Calculated properties

amorphous In-Zn oxide (In:Zn = 1:5), defect-free by HSE06 on r²SCAN geometries (remark: such values missed their lab check; a learned potential made the glass) => mean size of the quadrupole coupling C_Q of ⁶⁷Zn (highest of 6 quenched samples) 21.3 MHz, scatter (1σ) of the mean size of the quadrupole coupling C_Q of ⁶⁷Zn (over 6 quenched samples) 0.7 MHz
a-InZnO (In:Zn = 1:2), 48 Zn atoms, defect-free, quenched sample 7 by HSE06 on r²SCAN geometries (remark: such values missed their lab check; a learned potential made the glass) => mean size of the quadrupole coupling C_Q of ⁶⁷Zn (over all) 21.7 MHz, mean size of the quadrupole coupling C_Q of ⁶⁷Zn (over the 36 bonded to 4 O) 21.1 MHz, mean size of the quadrupole coupling C_Q of ⁶⁷Zn (over the 10 bonded to 5 O) 17.6 MHz
amorphous In-Ga-Zn-O (In:Ga:Zn = 2:1:2), defect-free by HSE06 on r²SCAN geometries (remark: such values missed their lab check; a learned potential made the glass) => mean size of the quadrupole coupling C_Q of ⁶⁷Zn (highest of 7 quenched samples) 24.6 MHz, scatter (1σ) of the mean size of the quadrupole coupling C_Q of ⁶⁷Zn (over 7 quenched samples) 1.9 MHz, mean size of the quadrupole coupling C_Q of ⁷¹Ga (mean over 7 quenched samples) 17.1 MHz, mean size of the quadrupole coupling C_Q of ⁷¹Ga (lowest of 7 quenched samples) 16.1 MHz, mean size of the quadrupole coupling C_Q of ⁷¹Ga (highest of 7 quenched samples) 19.1 MHz, scatter (1σ) of the mean size of the quadrupole coupling C_Q of ⁷¹Ga (over 7 quenched samples) 1.0 MHz
amorphous In-Ga-Zn oxide (In:Ga:Zn = 1:4:1), 12 Zn atoms, defect-free, quenched sample 3 by r²SCAN (remark: such values missed their lab check; a learned potential made the glass) => mean size of the quadrupole coupling C_Q of ⁶⁷Zn (over all) 23.0 MHz, mean size of the quadrupole coupling C_Q of ⁶⁷Zn (over the 9 bonded to 4 O) 23.8 MHz, mean size of the quadrupole coupling C_Q of ⁶⁷Zn (over the 3 bonded to 5 O) 20.5 MHz